With transition-state theory on PBEsol with r2SCAN+rVV10's prefactor, we obtain for an isolated Cu adatom on Cu(111) with 0.25 ML of Bi substituted into the surface layer (remark: not checked against measurements; the added element's arrangement is assumed) an adatom hop rate per path along the easy diffusion direction at 25 °C of 80000 s⁻¹, an adatom hop rate per path along the easy diffusion direction at 100 °C of 2.5e+06 s⁻¹, an adatom hop rate per path along the easy diffusion direction at 250 °C of 1.3e+08 s⁻¹ and an adatom hop rate per path along the easy diffusion direction at 400 °C of 1.1e+09 s⁻¹.
Calculations on RuCp2 adsorbed on amorphous InGaZnO4 with 6.9 OH per nm² (not dissociated, surface concentration 0.86E14 cm-2) with r2SCAN+rVV10 (remark: not checked against measurements; one small patch, and a learned potential made the glass; the surface is metastable, as it has a lower form) yield an adsorption energy E_ads (negative = exothermic) of -0.99 eV.
With HSE, we obtain for the (Ti_Hf + O_i) complex in o-HfO2 (Pca2_1) (most stable configuration of each charge state) (remark: not checked against measurements) a P_min (q = -2, EF at VBM), lowest principal value of the elastic dipole tensor Pij (P > 0 for expansion) of -1.9 eV, a median eigenvalue of Pij for q = -2 and EF = Ev (positive = lattice expansion) of 7.4 eV and a most positive principal value of the elastic dipole tensor for charge state -2, Fermi level pinned at the VBM (positive for an expansive defect) of 17.9 eV.
Calculations on Al-doped polar orthorhombic (Pca2_1) Hf0.5Zr0.5O2 with Al on 6.25% of cation sites, compensating vacancies on 1.56% and uncompensated vacancies on 1.56% of the O sites (fully relaxed, one Hf15Zr15Al2O62 SQS, lowest unconstrained polarization switching pathway found for 32 f.u.) with r²SCAN (remark: not checked against measurements; the saddle is unconfirmed; a path that begins at a vacancy wasn't tried) yield a polarization switching barrier of 65.9 meV per formula unit.
With RPBE//rev-vdW-DF2, we obtain for the reaction AlH(Me-amd)* → Al(Me-amd)* + H* on Al/Rh-terminated RhAl(110) (Me-amd: N,N'-dimethylacetamidinate) (remark: this method puts whole depositions too far uphill) a ΔEr (each adsorbed species calculated separately) of -0.02 eV.
With HSE06 (relaxed in HSE06), we obtain for a-In-Ga-Zn-O (In:Ga:Zn = 1:3:2) containing an H_i defect (no. of sampled sites that can trap electrons: 32, Fermi level position: CBM) (remark: a learned potential made the glass) a fraction of sites with thermodynamically stable charge state +1 of 100 %.
Calculations on the CHCO/Rh(111) adsorption system with rev-vdW-DF2 yield a shortest adsorbate-to-substrate C–Rh bond distance of 2.04 Å, a C-H bond length of the adsorbed species of 1.10 Å, a r(C–C) within the adsorbate of 1.45 Å and a C-O bond length of the adsorbed species of 1.20 Å.
Calculations on an As_Ga center in GaAs (charge +1, spin 1/2, about Td symmetry, nucleus: Ga with 4 As at 2.45 to 2.46 Å, 6.18 Å from the atom with the most spin, mean of 12 alike) with r2SCAN on HSE06 geometries yield a ∫(ρ↑ − ρ↓) dV over the atom's Voronoi cell of 0.000 electrons.